First-principles data

crystal & symmetry & theory & remark & result \\
\hline
CdSnO2 & Pmn21 & revTPSS & doubtful: it includes the strain energy of another functional's geometry & energy of formation -1.06 eV per atom \\
CuLu$_3$O$_6$ & P$\bar{1}$ & MACE-MPA-0 (machine-learned potential) & without LO-TO splitting & top optical phonon 614 cm⁻¹ \\